{"compound": "InCrSe3", "space_group": "Pnma", "method": "r²SCAN+rVV10", "√⟨u²⟩ per Cartesian component for In at 298 K [Å]": 0.129, "√⟨u²⟩ per Cartesian component for Cr at 298 K [Å]": 0.101, "√⟨u²⟩ per Cartesian component for Se at 298 K [Å]": 0.114}